Simulation summary

## Hf1 Zn3 Zr4 in P4/mmm, tetragonal, Ta_Zr (next to 4 Hf, 4 Zn and 4 Zr), 1 in 16
N12 results
remark: doubtful: it includes the strain energy of another functional's geometry
energy of substitution: 0.8 eV

## Mg1 Pt1 Rh2 in P4/mmm, tetragonal, Pb_Mg, 1 in 8
vdW-DF2 results
remark: doubtful: it includes the strain energy of another functional's geometry
energy of substitution: 2.9 eV

## Sb2 Te3 in P-3m1, trigonal, free-standing 2D crystal, 3 layers
rVV10 results
cleaving energy: 0.4 J/m2

## Al1 Co4 W1 in P-3m1, trigonal, Mn_Co (site 2 of 3), 1 in 24
r2SCAN meta-GGA results
density of states within about 0.4 eV of the Fermi energy: 0.905 states/eV per atom
degree of spin polarisation around E_F: -38.63 %
total spin moment m_s of the cell: 41.36 μB
largest atomic spin magnetic moment: 2.699 μB

## Hf3Rh2CuGaAl2 in Cm, neutral Hf-on-Rh antisite, 27-atom cell
DFT (PBEsol) results
density of states within about 0.4 eV of the Fermi energy: 0.483 states/eV per atom

## Hf5Ru4Co in P4/mmm, (110) surface, 6.8 Å film
HSE06 hybrid DFT results
E_vac − E_F: 4.4 eV

## Co1 Si4 Ti1 in R-3m, rhombohedral
r2SCAN meta-GGA results
density of states within about 0.4 eV of the Fermi energy: 0.307 states/eV per atom

## S2 Se4 Zr3, V_Se (q = 0) (site 2 of 2) in a sheet, 27-atom cell, from the pure elements
HSE06 hybrid DFT results
remark: doubtful: it includes the strain energy of another functional's geometry
formation energy E_f: 3.2 eV